r2SCAN meta-GGA run on Gd2TiO5 in Pnma finished: rms displacement along one axis at 298 K (Gd) = 0.080 Å, rms displacement along one axis at 298 K (Ti) = 0.072 Å, rms displacement along one axis at 298 K (O) = 0.089 Å
r2SCAN meta-GGA run on C2Ca-III in C2/m finished: rms displacement along one axis at 298 K (Ca) = 0.104 Å, rms displacement along one axis at 298 K (C) = 0.122 Å
r2SCAN meta-GGA run on Co4SnSe8 in F-43m finished: rms displacement along one axis at 298 K (Co) = 0.081 Å, rms displacement along one axis at 298 K (Sn) = 0.084 Å, rms displacement along one axis at 298 K (Se) = 0.086 Å
r2SCAN meta-GGA run on AlH3 in Cmcm finished: rms displacement along one axis at 298 K (Al) = 0.084 Å, rms displacement along one axis at 298 K (H) = 0.154 Å
r²SCAN+rVV10 run on AlPS4 in I222 finished: rms displacement along one axis at 298 K (Al) = 0.160 Å, rms displacement along one axis at 298 K (P) = 0.143 Å, rms displacement along one axis at 298 K (S) = 0.169 Å
r²SCAN+rVV10 run on C2H10CdCl4N2 in P21/c finished: rms displacement along one axis at 298 K (N) = 0.172 Å, rms displacement along one axis at 298 K (H) = 0.242 Å, rms displacement along one axis at 298 K (Cd) = 0.132 Å, rms displacement along one axis at 298 K (C) = 0.169 Å, rms displacement along one axis at 298 K (Cl) = 0.166 Å
r²SCAN+rVV10 run on HoSe2Tl in R-3m finished: rms displacement along one axis at 298 K (Tl) = 0.148 Å, rms displacement along one axis at 298 K (Ho) = 0.093 Å, rms displacement along one axis at 298 K (Se) = 0.096 Å
r²SCAN+rVV10 run on CrF2O2 in P21/c finished: rms displacement along one axis at 298 K (Cr) = 0.116 Å, rms displacement along one axis at 298 K (O) = 0.153 Å, rms displacement along one axis at 298 K (F) = 0.132 Å
r2SCAN meta-GGA run on Y2Ag2Se3S in Cm finished: rms displacement along one axis at 298 K (Ag) = 0.154 Å, rms displacement along one axis at 298 K (Y) = 0.098 Å, rms displacement along one axis at 298 K (Se) = 0.101 Å, rms displacement along one axis at 298 K (S) = 0.102 Å
r2SCAN meta-GGA run on AlLa3MnS7 in P63 finished: rms displacement along one axis at 298 K (La) = 0.093 Å, rms displacement along one axis at 298 K (Mn) = 0.102 Å, rms displacement along one axis at 298 K (Al) = 0.091 Å, rms displacement along one axis at 298 K (S) = 0.094 Å
r²SCAN+rVV10 run on AgCl6Cs2Sb double perovskite in Fm-3m finished: rms displacement along one axis at 298 K (Cs) = 0.180 Å, rms displacement along one axis at 298 K (Ag) = 0.128 Å, rms displacement along one axis at 298 K (Sb) = 0.113 Å, rms displacement along one axis at 298 K (Cl) = 0.191 Å
r2SCAN meta-GGA run on AlC2Ta3 in P63/mmc finished: rms displacement along one axis at 298 K (Ta) = 0.047 Å, rms displacement along one axis at 298 K (Al) = 0.077 Å, rms displacement along one axis at 298 K (C) = 0.056 Å
r²SCAN+rVV10 run on C14H12Co3N2O12 in P-1 finished: rms displacement along one axis at 298 K (N) = 0.105 Å, rms displacement along one axis at 298 K (H) = 0.172 Å, rms displacement along one axis at 298 K (Co) = 0.092 Å, rms displacement along one axis at 298 K (C) = 0.101 Å, rms displacement along one axis at 298 K (O) = 0.115 Å
r2SCAN meta-GGA run on IrAsSe in Pca21 finished: rms displacement along one axis at 298 K (Ir) = 0.049 Å, rms displacement along one axis at 298 K (As) = 0.055 Å, rms displacement along one axis at 298 K (Se) = 0.056 Å
r2SCAN meta-GGA run on ZnC2O4 in P21/c finished: rms displacement along one axis at 298 K (Zn) = 0.126 Å, rms displacement along one axis at 298 K (C) = 0.087 Å, rms displacement along one axis at 298 K (O) = 0.101 Å
r²SCAN+rVV10 run on spinel Lu2MgSe4 finished: rms displacement along one axis at 298 K (Lu) = 0.101 Å, rms displacement along one axis at 298 K (Mg) = 0.109 Å, rms displacement along one axis at 298 K (Se) = 0.100 Å
r²SCAN+rVV10 run on Ba2SrTe3 in P-3m1 finished: rms displacement along one axis at 298 K (Ba) = 0.109 Å, rms displacement along one axis at 298 K (Sr) = 0.111 Å, rms displacement along one axis at 298 K (Te) = 0.109 Å
r²SCAN+U run on NiScF5 in C2/c finished: rms displacement along one axis at 298 K (Ni) = 0.072 Å, rms displacement along one axis at 298 K (Sc) = 0.076 Å, rms displacement along one axis at 298 K (F) = 0.117 Å
r²SCAN+U run on LiVO2 in C2/m finished: rms displacement along one axis at 298 K (Li) = 0.117 Å, rms displacement along one axis at 298 K (V) = 0.060 Å, rms displacement along one axis at 298 K (O) = 0.071 Å
r²SCAN+rVV10 run on CaHPO4·2H2O in Cc finished: rms displacement along one axis at 298 K (Ca) = 0.094 Å, rms displacement along one axis at 298 K (H) = 0.171 Å, rms displacement along one axis at 298 K (P) = 0.086 Å, rms displacement along one axis at 298 K (O) = 0.119 Å
r2SCAN meta-GGA run on SrRu2P2 in I4/mmm finished: rms displacement along one axis at 298 K (Sr) = 0.096 Å, rms displacement along one axis at 298 K (Ru) = 0.070 Å, rms displacement along one axis at 298 K (P) = 0.076 Å
r²SCAN+U+rVV10 run on Cl5Cs3Mn in I4/mcm finished: rms displacement along one axis at 298 K (Cs) = 0.165 Å, rms displacement along one axis at 298 K (Mn) = 0.151 Å, rms displacement along one axis at 298 K (Cl) = 0.183 Å
r2SCAN meta-GGA run on Ag2MgS4Sn in P-42m finished: rms displacement along one axis at 298 K (Ag) = 0.191 Å, rms displacement along one axis at 298 K (Mg) = 0.130 Å, rms displacement along one axis at 298 K (Sn) = 0.110 Å, rms displacement along one axis at 298 K (S) = 0.130 Å
r²SCAN+rVV10 run on BiCa2NSr in P4/mmm finished: rms displacement along one axis at 298 K (Sr) = 0.091 Å, rms displacement along one axis at 298 K (Ca) = 0.104 Å, rms displacement along one axis at 298 K (Bi) = 0.093 Å, rms displacement along one axis at 298 K (N) = 0.084 Å
r²SCAN+U run on Sr3YCr2O8 in P1 finished: rms displacement along one axis at 298 K (Sr) = 0.073 Å, rms displacement along one axis at 298 K (Y) = 0.072 Å, rms displacement along one axis at 298 K (Cr) = 0.058 Å, rms displacement along one axis at 298 K (O) = 0.084 Å
r2SCAN meta-GGA run on double perovskite O6RuSr2Y finished: rms displacement along one axis at 298 K (Sr) = 0.088 Å, rms displacement along one axis at 298 K (Y) = 0.062 Å, rms displacement along one axis at 298 K (Ru) = 0.053 Å, rms displacement along one axis at 298 K (O) = 0.090 Å
r2SCAN meta-GGA run on OSZn2 in I-42d finished: rms displacement along one axis at 298 K (Zn) = 0.096 Å, rms displacement along one axis at 298 K (O) = 0.086 Å, rms displacement along one axis at 298 K (S) = 0.089 Å
r²SCAN+U run on Sr2CoInO5 in Cmc21 finished: rms displacement along one axis at 298 K (Sr) = 0.085 Å, rms displacement along one axis at 298 K (Co) = 0.093 Å, rms displacement along one axis at 298 K (In) = 0.074 Å, rms displacement along one axis at 298 K (O) = 0.088 Å
r2SCAN meta-GGA run on BaO8S2Zn in P-3 finished: rms displacement along one axis at 298 K (Ba) = 0.095 Å, rms displacement along one axis at 298 K (Zn) = 0.091 Å, rms displacement along one axis at 298 K (S) = 0.081 Å, rms displacement along one axis at 298 K (O) = 0.109 Å
r²SCAN+U run on CaFeO12P3Ti in R3c finished: rms displacement along one axis at 298 K (Ca) = 0.102 Å, rms displacement along one axis at 298 K (Fe) = 0.071 Å, rms displacement along one axis at 298 K (Ti) = 0.066 Å, rms displacement along one axis at 298 K (P) = 0.066 Å, rms displacement along one axis at 298 K (O) = 0.106 Å
r2SCAN meta-GGA run on Cs2F6Sn in P-3m1 finished: rms displacement along one axis at 298 K (Cs) = 0.142 Å, rms displacement along one axis at 298 K (Sn) = 0.117 Å, rms displacement along one axis at 298 K (F) = 0.163 Å
r2SCAN meta-GGA run on CaGa2O4 in Fd-3m finished: rms displacement along one axis at 298 K (Ca) = 0.081 Å, rms displacement along one axis at 298 K (Ga) = 0.074 Å, rms displacement along one axis at 298 K (O) = 0.086 Å